Calculated properties

compound  space group  system  method  result
BaSrPt2Ga2  P-3m1  -  DFT-PBEsol  density of states within about 0.2 eV of the Fermi level 0.531 states/eV per atom; shear modulus (Hill average) 17.44 GPa; Young's modulus (Hill average) 48.09 GPa; elastic constant C11 119.7 GPa; elastic constant C12 87.02 GPa; elastic constant C13 43.13 GPa
MgCoNi2C  P4/mmm  -  DFT (LDA)  density of states within about 0.2 eV of the Fermi level 0.679 states/eV per atom
HfW  P21/m  using the TiW cell parameters  LAK  density of states within about 0.2 eV of the Fermi level 0.838 states/eV per atom; mean Fermi velocity 4.371 10⁵ m/s
BaPd2Sn2  C2/m  -  DFT-PBEsol  density of states within about 0.2 eV of the Fermi level 0.553 states/eV per atom; Drude plasma energy (mean over directions) 4.307 eV; resistivity times mean free path, ρλ (mean over directions) 16.58 10⁻¹⁶ Ω m²
FePtMnNi5  P4/mmm  -  DFT (r2SCAN)  density of states within about 0.2 eV of the Fermi level 0.809 states/eV per atom; spin polarisation near the Fermi level -59.54 %; largest spin moment on one atom 3.767 μB
NbBSe  R-3m  -0.75% [1-100] uniaxial strain  v2-sregTM  density of states within about 0.2 eV of the Fermi level 0.230 states/eV per atom
In2AlP2Bi  P-3m1  -  r2SCAN+rVV10  density of states within about 0.2 eV of the Fermi level 0.332 states/eV per atom
CaAl3Zn  I4mm  -  DFT-PBEsol  density of states within about 0.2 eV of the Fermi level 0.206 states/eV per atom; shear modulus (Hill average) 50.11 GPa; Young's modulus (Hill average) 119.9 GPa; elastic constant C11 116.8 GPa; elastic constant C12 41.96 GPa; elastic constant C13 31.05 GPa
VHfCN  I41md  -  rSCAN  density of states within about 0.2 eV of the Fermi level 0.523 states/eV per atom
ZrV2Mo3  Cmmm  using the TiV2Mo3 cell parameters  DFT (LDA)  density of states within about 0.2 eV of the Fermi level 0.915 states/eV per atom
Sc2Fe3Ir  R-3m  -  AM05  density of states within about 0.2 eV of the Fermi level 0.966 states/eV per atom; spin polarisation near the Fermi level -3.19 %; largest spin moment on one atom 1.771 μB
KLiHgF6  P312  -  hybrid DFT (HSE06)  density of states within about 0.2 eV of the Fermi level 0.934 states/eV per atom